tantalum monocarbide (TaC) [No. 225], lattice parameters set to PaC values / DFT (LDA) (remark: without LO-TO splitting) / highest-frequency Γ mode without LO–TO splitting: 84 cm^-1
ZrPtS4 [P2/m], -3% biaxial strain in the (100) plane / DFT (LDA) (remark: doubtful: the gap is so narrow that the bands may be inverted) / conduction-band effective mass: 0.36 m₀
ordered Ta₀.₇₅Nb₀.₂₅S₁.₇₅Se₀.₂₅ [No. 156], under biaxial strain of +1.5% in the (0001) plane / PBE+D3(BJ) / strain energy: 6.197 meV/atom / average in-plane stress (σxx + σyy)/2 (tensile > 0): 3.551 GPa
MgCdZn4O6 [P2/m], -0.8% biaxial strain in the (001) plane / DFT (PBEsol) / cell volume per atom: 10 Å³ per atom
ordered InTe₀.₂₅Se₀.₂₅S₀.₅ [No. 160], +1.12% shear deformation between [11̄00] and [0001] / DFT (LDA) / computed min. direct gap: 0.146 eV
Cd₇S₄Se₃ [No. 160] / Stillinger-Weber (force field) (remark: without LO-TO splitting) / highest-frequency Γ mode without LO–TO splitting: 370 cm^-1
TiSi2O6 [C2] / HSE06+D3(BJ)-ATM / computed band gap: 6.1 eV
ZrTi₂SrO₆ [No. 123] / DFT (r2SCAN) / density of states N(E) averaged over approximately EF ± 0.2 eV: 0.494 states/eV per atom
Zn₃Cd₂MgO₆ [No. 8] / MACE-MPA-0 (machine-learned potential) (remark: without LO-TO splitting) / highest-frequency Γ mode without LO–TO splitting: 511 cm^-1
Pb₃Se₂Te [No. 12], under biaxial strain of +2% in the (001) plane / DFT (LDA) / lattice parameter a: 19.37 Å / b lattice parameter: 4.440 Å / c lattice constant: 8.587 Å / ρ: 8.436 g/cm^3 / avg. NN distance rNN: 3.054 Å / d_min(Te–first shell): 3.169 Å
ordered PbMgS₁.₇₅Se₀.₂₅ [No. 8], under biaxial strain of +1% in the (100) plane / WC / hole eff. mass (directional harmonic avg.): 0.420 m₀
ordered Sn₀.₅Ge₀.₅Te [No. 8], under biaxial strain of +2.25% in the (001) plane / DFT (PBEsol) / lattice parameter a: 7.669 Å / b lattice parameter: 4.389 Å / c lattice constant: 7.369 Å / ρ: 6.371 g/cm^3 / avg. NN distance rNN: 2.893 Å / d_min(Te–first shell): 2.830 Å
IrCo5 [C2/m], +1.5% uniaxial strain along [100], other dimensions held / DFT (PBEsol) / computed band gap: 0.0 eV
GeHfO4 [Cmmm] / DFT (LDA) / conduction-band effective mass: 0.37 m₀
KLaZr2O6 [Pmma] / DFT (PBE) (remark: doubtful) / conduction-band effective mass: 0.74 m₀
1T-HfSe2 [P-3m1] / PBE+D3(BJ) (remark: without LO-TO splitting) / highest-frequency Γ mode without LO–TO splitting: 219 cm^-1
CdSbAlS₄ [No. 82], under 6 GPa / r2SCAN+D3(BJ) / computed band gap: 0.0 eV
AlGaMgO₄ [No. 74], -0.8% axial strain in the [100] direction / PBE+D4 / hole eff. mass (directional harmonic avg.): 1.655 m₀
ordered BaZr₀.₅Ti₀.₅O₃ [No. 123], under 12 GPa / DFT (PBEsol) / relative change in volume ΔV/V0: -6.018 %
MoTi₂NbS₈ [No. 187] / DFT (LDA) / density of states N(E) averaged over approximately EF ± 0.4 eV: 0.414 states/eV per atom
BiTlCs₂Br₆ [No. 225], under biaxial strain of -0.75% in the (001) plane / PET-OMat-S (machine-learned potential) / cell volume per atom: 44 Å³ per atom
ZnAg [No. 166] / DFT (PBEsol) (remark: doubtful) / mean Fermi velocity ⟨vF⟩: 12.01 10⁵ m/s
Hf₂LaNaO₆ [No. 121] / DFT (PBEsol) / cell volume per atom: 13 Å³ per atom
germanium monosulfide (GeS), sheet, under an in-plane biaxial strain of -2% / MACE-MPA-0 (machine-learned potential) / minimum optical phonon frequency ω_min at the Γ point (imaginary modes negative): 82.95 cm^-1